Fe<sub>4</sub>Ni (R-3m) / EAM (force field) / bulk modulus: 162 GPa [expt.: Fe0.8Ni0.2 (alloy, ε (hcp), P63/mmc): bulk modulus = 171.8 GPa (high-pressure phase, extrapolated to zero pressure, diamond-anvil XRD)]
GeSnO4 (F-43m) / r2SCAN / bulk modulus: 103 GPa